According to DFT (r2SCAN), a Zn atom (bonded to 4 O; 3.11 Å from the defect) at interstitial H (charge -1; as H on metal; nearest metals Ga at 1.6 Å, Zn at 3.0 Å, In at 3.0 Å, Zn at 3.1 Å and Ga at 3.2 Å) in amorphous InGaZnO4 (cooled at 270 K/ps) (remark: such values missed their lab check; a learned potential made the glass; usually not the lowest form at this charge; includes a lasting rearrangement of the glass) has a C_Q(⁶⁷Zn) of 32.8 MHz and an EFG tensor asymmetry of 0.25.